DFT results

We ran r2SCAN meta-GGA on NpCuPb$_2$S$_5$ [Cmc2$_1$] and found that its net magnetic moment μ is 0.22 μB/atom.
We ran r2SCAN meta-GGA on HfPt5Zn4 [P4/mmm] and found that its formation energy is -0.70 eV atom⁻¹.
We ran r2SCAN meta-GGA on Y5Ni2Pt [I4/mcm] and found that its Bader volume averaged over Y sites is 18.4 Å3, its Bader volume averaged over Ni sites is 25.9 Å3 and its Bader volume averaged over Pt sites is 41.2 Å3.
We ran r2SCAN+rVV10 on GaHgCl$_3$ [P2$_1$] and found that its first-neighbor distance r(Ga–Cl) is 2.18 angstrom and its first-neighbor distance r(Hg–Ga) is 2.47 angstrom.
When CoLa$_2$Si [Amm2] is calculated with r2SCAN meta-GGA, the maximum spin moment within an atomic sphere is 1.28 Bohr magnetons.
We ran r2SCAN+U+rVV10 on monoclinic V2LiRb3Cl9 [C2/m] and found that its maximum spin moment within an atomic sphere is 2.11 Bohr magnetons.
We ran r2SCAN+U shifted to the HSE06 gap on VMnTl$_2$F$_6$ [Fm$\bar{3}$m] and found that its refractive index in the long-wavelength limit is 1.80, its clamped-ion dielectric permittivity ε(∞) is 3.24, its refractive index n (λ = 589 nm) is 1.84, its absorption threshold for vertical transitions at α = 1 μm⁻¹ is 3.52 eV, its calculated offset of the absorption onset above the band gap is 1.29 eV and its absorption threshold for vertical transitions at α = 10 μm⁻¹ is 5.64 eV.
When Rh$_4$NiMg$_5$ [P4/mmm] is calculated with r2SCAN meta-GGA (remark: metallic, and in good metals electrons carry most of the heat), the bulk modulus divided by modulus of rigidity is 1.90, the v$_l$ is 5.52 km/s, the v$_t$ is 3.07 km/s, the Debye sound velocity v$_D$ is 3.42 km/s, the θ$_{Debye}$ is 416 K and the glass limit of κ$_{lat}$ is 1.1 W m-1 K-1.
When SrMgNi(PO4)2 [P-1] is calculated with r2SCAN+U, the linear pressure coefficient of E$_g$ is -39.7 meV/GPa, the calculated V(dE_g/dV) is 2.96 eV, the calculated dE_g^dir/d ln V is 2.89 eV, the d(log moment)/d(log volume) is 0.02 and the hydrostatic bulk modulus is 74.7 GPa.
When PdCo$_2$Y$_3$ [P4/mmm] is calculated with r2SCAN meta-GGA, the first-neighbor distance r(Y–Co) is 2.91 angstrom and the first-neighbor distance r(Y–Pd) is 3.01 angstrom.
When TiVCo2 [P4/mmm] is calculated with r2SCAN meta-GGA, the CIELAB lightness is 77, the CIELAB a* (+ red, − green) is -1, the CIELAB b* is -3 and the colour coordinate C* (CIELAB) is 3.
When NbMgYBaO$_6$ [P1] is calculated with r2SCAN shifted to the HSE06 gap, the absorption threshold for vertical transitions at α = 1 μm⁻¹ is 5.17 eV, the calculated offset of the absorption onset above the band gap is 0.15 eV, the absorption threshold for vertical transitions at α = 10 μm⁻¹ is 5.37 eV, the α$_{dir}$(589 nm) is 0.00 per μm and the ideal PCE at 0.5 μm absorber thickness (direct transitions only) is 0.0 %.
We ran r2SCAN meta-GGA on Ni$_4$Ca$_3$Si$_2$ [C2/m] and found that its EFG V$_{zz}$ (Si) is 4.89 ×10²¹ V/m² and its (V$_{xx}$ − V$_{yy}$)/V$_{zz}$ at the Si site is 0.24.
We ran r2SCAN meta-GGA on Zn$_2$Ir [Pnma] and found that its plasma energy is 4.64 eV, its square root of the mean-square Fermi velocity is 6.14 ×10⁵ m/s, its figure of merit ρ$_{0λ}$ is 14.5 ×10⁻¹⁶ Ω m², its minimum unscreened plasma frequency is 3.51 eV, its largest intraband plasma frequency is 5.84 eV and its product of bulk resistivity and mean free path (ρ$_{0λ}$) along the optimal axis is 10.0 ×10⁻¹⁶ Ω m².
When NaPuMoO$_8$S [I$\bar{4}$] is calculated with r2SCAN meta-GGA, the absolute value of the spin moment μ$_S$ at the Pu site (SOC included) is 4.25 Bohr magnetons and the total spin mag. moment incl. SO coupling is 4.84 μB per formula unit.
When IrRuFeGe [F$\bar{4}$3m] is calculated with r2SCAN meta-GGA, the mean atomic volume is 13.5 Å3/atom.
We ran r2SCAN+rVV10 shifted to the HSE06 gap on C$_{12}$H$_{14}$BrCuN$_2$ [P$\bar{1}$] and found that its absorption threshold for vertical transitions at α = 1 μm⁻¹ is 2.96 eV, its calculated offset of the absorption onset above the band gap is 0.01 eV, its absorption threshold for vertical transitions at α = 10 μm⁻¹ is 4.12 eV, its α$_{dir}$(589 nm) is 0.00 per μm and its ideal PCE at 0.5 μm absorber thickness (direct transitions only) is 4.3 %.
When ordered Hf$_{0.75}$Zr$_{0.25}$As$_{0.5}$P$_{0.5}$ [P3m1] is calculated with r2SCAN meta-GGA, the Bader volume averaged over Hf sites is 13.6 Å3, the Bader volume averaged over Zr sites is 13.9 Å3, the Bader volume averaged over As sites is 25.5 Å3 and the Bader volume averaged over P sites is 22.7 Å3.
When Zn$_5$Pd$_2$ [P4/mbm] is calculated with r2SCAN meta-GGA, the CIELAB lightness is 80, the CIELAB a* (+ red, − green) is 7, the CIELAB b* is 6 and the colour coordinate C* (CIELAB) is 10.
We ran r2SCAN meta-GGA on AuPd$_3$As$_8$ [R$\bar{3}$] and found that its density of states at the Fermi level with spin-orbit coupling is 0.32 per eV per atom.
When (N2H5)4(P4O12) [P-1] is calculated with r2SCAN+rVV10, the occupation n_1s per H atom is 0.4 and the occupied H 1s band centre relative to the VBM is -6.54 eV.
We ran r2SCAN meta-GGA on RhPbNa$_2$F$_8$ [P2/m] and found that its hull distance is 39 meV/atom, its cohesive energy per atom is 3.84 eV atom⁻¹, its crystal density is 4.72 g/cm^3 and its ΔE$_f$ with SOC is -2.359 eV atom⁻¹.
When MnCu$_4$Cl$_6$F [F$\bar{4}$3m] is calculated with r2SCAN+U, the formation energy is -0.96 eV atom⁻¹.
We ran r2SCAN+U+rVV10 on MnSrRbCl$_5$ [C2/c] and found that its conduction-band density-of-states effective mass is 0.29 m_0, its effective density of states at the conduction band edge at room temperature is 3.9e+18 cm^-3, its energy separation to the next conduction band of the same spin is 1.41 eV, its ΔE from CBM to opposite-spin CBM is 0.26 eV, its effective hole mass is 3.3 m_0 and its DOS effective mass m*$_{DOS}$ (holes) is 1.9 m_0.